First-principles data

When BaGa2SiS6 (trigonal, R3) is measured, the band gap is 3.75 eV.
Q: What does G0W0 with the Bethe-Salpeter equation (from r²SCAN) give for BaGa$_2$SiS$_6$ (P1) (remark: estimated for the indirect exciton, with the direct one at 4.35 eV)?
A: The theoretical G0W0+BSE optical gap is 4.22 eV.